First-principles data

[HSE06 on r2SCAN geometries] amorphous phase of In-Ga-Zn-O with 1:4:1 cation stoichiometry, Ga atom (with a share of the trapped electrons; neighbours O at 1.86, 1.91 and 2.05 Å; nearest metal Zn at 2.39 Å; 3.89 Å from the defect) at an O vacancy holding one H (charge -1; as H on metal; the missing O was bonded to 1 In, 1 Ga and 2 Zn; nearest metals Zn at 1.9 Å, Zn at 2.0 Å, Ga at 2.2 Å, In at 2.2 Å and Ga at 3.4 Å) (remark: such values missed their lab check; a learned potential made the glass; metals trap two of the electrons, and in HSE06 such forms are almost never as stable as charge +1; includes a lasting rearrangement of the glass): quadrupole coupling C_Q of ⁷¹Ga = 26.0 MHz, field-gradient asymmetry η = 0.82
[HSE] hydrogen–oxygen-vacancy complex in the vicinity of the Si(001)–Si4O5N2 interface, at a depth of 4.7 Å in amorphous Si4O5N2 from interface 1 (remark: one site in one model; the defect moves or rebonds away from this site; its rebonding leaves an atom further out short of a bond; not checked against measurements): binding energy (positive if bound) relative to interstitial H 4.3 Å into the amorphous Si4O5N2 (Fermi level at the VBM of Si) = 1.49 eV
[r2SCAN ΔSCF] amorphous phase of In-Ga-Zn-O with 10:1:1 cation stoichiometry, metal with a share of the trapped electrons at an O vacancy holding one H (charge -1; with two electrons trapped on metals) (remark: not checked against measurements; a learned potential made the glass; most sites may ionize in a larger cell; some sites aren't minima in HSE06; some sites include a lasting rearrangement of the glass; most sites are probably less stable than at charge +1): scatter (1σ) of the core-level Ga 2p binding-energy shift (over 7 sites where that is Ga) = 0.22 eV, scatter (1σ) of the core-level In 3d binding-energy shift (over 33 sites where that is In) = 0.24 eV
[harmonic transition-state theory on optB88-vdW//rev-vdW-DF2] the reaction Si2Cl6* → 2 SiCl3* on Si-terminated NbSi2(10-12) precovered with 5.2 I per nm², 1.53 nm² cell (remark: the same calculation in rev-vdW-DF2 missed its lab check on clean surfaces' barriers; only an estimate, as no saddle converged; may be too fast, as any rise to the separated fragments isn't counted): log10 of the forward rate constant in s⁻¹ (200 °C) = -6.6, log10 of the forward rate constant in s⁻¹ (300 °C) = -3.3, log10 of the forward rate constant in s⁻¹ (400 °C) = -1.0, log10 of the reaction probability per collision from the gas (300 °C, if the layer doesn't block it) = -13.8
[HISS] H interstitial in amorphous In-Sn-Zn-O (In:Sn:Zn = 3:1:2), mean of the samples (remark: a learned potential made the glass; not checked against measurements): transition level below conduction band (+1/-1, between each charge's most stable site, counting only the hydride at -1) = -0.85 eV
[PBE0-D3(BJ)/SMD//B3LYP-D4 with no outer waters] aqueous conversion of [Ge(H2PO4)(OH)(H2O)] (trigonal pyramidal, singlet, ligand bound by 1 phosphoryl O, protonated at phosphoryl O ×2) to [Ge(H2PO4)(OH)(H2O)2] (seesaw, singlet, ligand bound by 1 phosphoryl O, protonated at phosphoryl O ×2), balanced by liquid water; ligand, in any protonation state: phosphate (remark: not checked against measurements): standard Gibbs energy change at 25 °C = 15.9 kJ/mol
[GGA-PBEsol] OH-terminated α-cristobalite SiO2(101) with 4.9 single Si-OH groups per nm², band of the O-H stretch of weakly hydrogen-bonded OH bonded to Si (the lower in wavenumber of 2 such; one mode per cell) at the reacting site before the step O-H* + SiH2I2 → O-SiH2I* + HI, in-plane cell area of 1.6 nm² (remark: not checked against measurements; rough, from few k-points): infrared intensity (per cell, summed over both in-plane directions) = 540 km/mol
[r2SCAN+rVV10//rev-vdW-DF2] decomposition of the OH adsorbate to H and O adatoms on mixed Al/Ru-terminated RuAl(110) (remark: not checked against measurements; the slab's lower magnetic state isn't used): reaction energy (each species adsorbed separately) = -0.80 eV
[PBE0-D3(BJ)//ωB97X-D3(BJ)] Rh(C2H4)2(acac) + SiH2Cl2 → Rh(SiH2Cl)(C2H4)2(acac)Cl (gas phase, oxidative addition), acac: acetylacetonate (remark: the same calculation in ωB97M-V missed its lab check on activation energies; part of the path wasn't followed, so the barrier may be higher): activation enthalpy at 298 K (from separated reactants, singlet path) = 62.1 kJ/mol
[G0W0 from r2SCAN + r2SCAN+rVV10 relaxation energies] 2H-MoTe2, cobalt at the molybdenum position (Co_{Mo}) (remark: less sure for a partly filled d or f shell; not converged with the cell's size; not checked against measurements): transition level above valence band (+1/0) = 0.22 eV
[HSE] β-N4Si3, pair made of titanium at the silicon position and carbon at the silicon position (Ti_{Si}–C_{Si}), M_tot = 1 μ_B at q = -1, M_tot = 0 μ_B at q = -2, metastable state at q = -2 (remark: it has rearranged away from the named sites; a lower electronic state was found; one vibration describes it poorly; such values missed their lab check): Huang Rhys factor (charge -1, from the geometry of charge -2) = 50, effective phonon energy (charge -1, along the -1/-2 configuration coordinate) = 35 meV, Huang Rhys factor (charge -2, from the geometry of charge -1) = 39, effective phonon energy (charge -2, along the -1/-2 configuration coordinate) = 36 meV, emission width at 0 K (hole capture at charge -2) = 0.55 eV
[r2SCAN+rVV10] Zn-Ti co-doped wurtzite AlN with 8.33% Zn and 8.33% Ti on the cation sites, (0001) epitaxial film, -2% biaxial strain, alloy modeled by one Al40Zn4Ti4N48 SQS, polarization reversal of 48 formula units along the lowest path found without constraints (remark: not checked against measurements): switching barrier = 89.7 meV per formula unit
[rev-vdW-DF2] surface reaction CH3OH* → CH3O* + H* over Rh(111) at a Me-amd coverage of 2.5 per nm², 1.57 nm² cell, Me-amd: N,N'-dimethylacetamidinate (remark: this method missed its lab check on clean surfaces' barriers; any barrier to entering the layer is left out): energy of the transition state relative to the gas-phase reactant = 0.02 eV
[r2SCAN on HSE06 geometries] α-Al2O3, pair made of yttrium at the aluminum position and magnesium at the aluminum position (Y_{Al}–Mg_{Al}), charge +2, spin 3/2, about C1 symmetry, nucleus: Y with 8 O at 2.07 to 3.00 Å, part of the defect, 3.05 Å from the atom with the most spin: net spin on the atom (in its Voronoi cell) = 0.018 electrons
[HSE06 ΔSCF on r2SCAN geometries] w-AlN, pair made of sulfur at the nitrogen position and boron at the aluminum position (S_{N}–B_{Al}), charge +1, atom: B with 3 N at 1.60 Å and 1 S at 2.06 Å, part of the defect (remark: such values missed their lab check, which had only other elements): core-level B 1s binding-energy shift (relative to B on Al's site at charge 0) = 0.53 eV
[RPBE//rev-vdW-DF2] Si2Cl6(ads) → SiCl2SiCl3(ads) + Cl(ads) on Si-terminated TaSi2(10-12), N(CH3)2-precovered at 2.6 nm⁻², in-plane cell area 1.53 nm² (remark: the reactant is unbound in this method, so this means little): activation barrier from the adsorbed reactant = 1.34 eV
[PBE0-D3(BJ) on r2SCAN+rVV10 geometries] non-crystalline SiC hydrogenated to 42 at.% H (cell formula Si40C44H60), reaction Si-CH3 + CH3OH → Si-OCH3 + CH4 of one molecule with one Si-CH3 bond, for cleavage of one typical Si–C bond of length 1.86 Å, Si center bound to 4 C, departing C bound to 3 H and 1 Si, angles at C of 107°, 113° and 114° to the bond (remark: the same calculation in r2SCAN+rVV10 missed its lab check on reaction energies; the glass is a bond-switching model): reaction energy (from the free gas and the empty glass, with the by-product removed to the gas, negative if favourable) = -1.17 eV
[DD-PBE0 on HSE06 geometries] wurtzite GaN in P63mc, No. 186, pair made of iron at the gallium position and arsenic at the nitrogen position (Fe_{Ga}–As_{N}), charge -1, spin 2, about C1 symmetry, nucleus: Ga with 4 N at 1.91 to 1.96 Å, 3.15 Å from the atom with the most spin, mean of 2 alike (remark: the isotropic part lacks core polarization): isotropic ⁶⁹Ga hyperfine coupling a = 15.1 MHz, axial ⁶⁹Ga hyperfine coupling b (A∥ = a + 2b) = 0.87 MHz
[HSE06 (relaxed in HSE06) + transition-state theory with r2SCAN prefactors] missing oxygen atom in amorphous In-Nb oxide with an In-to-Nb atomic ratio of 5:1, site-averaged (remark: a learned potential made the glass; not checked against measurements; leaves out hops that are too fast for the theory, which lowers the mean): log10 of the lowest-barrier hop's rate per second (charge +2, the vacancy moves, at 100 °C) = 5.0, log10 of the lowest-barrier hop's rate per second (charge +2, the vacancy moves, at 250 °C) = 6.8, log10 of the lowest-barrier hop's rate per second (charge +2, the vacancy moves, at 400 °C) = 8.2
[r2SCAN-D4/SMD//B3LYP-D4] the aqueous oxidation of the Ge-Ge bond of Ge(OH)F2-GeH3 (a cluster model of germanium) by H2O2, 3 further explicit waters, etchant at 1 mol/L, multistep oxidation (remark: this method missed its lab check; B3LYP-D4 and ωB97M-V disagree, so the saddle may be misplaced; a lower path may exist; ωB97M-V's barriers for Ge and SiGe are far above those from measured etch rates): Gibbs energy barrier at 25 °C (largest rise from the reactants or any minimum reached first) = 73.3 kJ/mol, log10 of the Eyring rate per bond in s⁻¹ (25 °C, 1 mol/L of etchant) = -0.1
[harmonic transition-state theory on RPBE//rev-vdW-DF2] the reaction CH2C(CH2)N* → CH2CN* + CH2* on Ni/Si-terminated NiSi(111) precovered with 2.6 Ni per nm², 1.16 nm² cell (remark: the barrier may be too low, as DFT didn't follow the whole path): log10 of the forward rate constant in s⁻¹ (200 °C) = -0.8, log10 of the forward rate constant in s⁻¹ (300 °C) = 1.8, log10 of the forward rate constant in s⁻¹ (400 °C) = 3.6, log10 of the backward rate constant in s⁻¹ (300 °C, per site at unit coverages) = 3.4
[ωB97X-D3(BJ)] precursor complex in the gas-phase ligand metathesis of HfHF3 with BH3 giving HfH2F2 and BH2F, singlet state: H-B Mayer bond order (additional bond between the two reactants) = 0.69, total Hirshfeld charge on the first reactant's atoms = 0.14 e
[HSE] interstitial O in amorphous InGaZnO4 of low density (4.75 g/cm³), at a site where it rests at charge 0 as a peroxide ion, with O bonded to Ga at 1.90 Å, In at 2.28 Å, and O bonded to Zn at 2.15 Å, In at 2.25 Å, In at 2.26 Å (remark: a learned potential made the glass; not checked against measurements, and a related check on crystals missed; the RPA puts such levels lower in energy; one site in one model; includes a lasting rearrangement of the glass): transition level below conduction band (0/-2) = 1.32 eV
[r2SCAN+rVV10] clean Ru(0001), band of the antisymmetric C-H stretch of CH2 bonded to C and Zn (mixed with the antisymmetric C-H stretch of CH3 bonded to C; one mode per cell) at the reacting site after the step ZnEt2 → ZnEt* + Et*, in-plane cell area of 1.0 nm² (remark: the product may have lower forms): mean length of the stretching bonds = 1.096 Å, Cartesian force constant between the bond's two atoms (along the bond) = 29.4 eV/Å², share of the named motion in the band = 62 %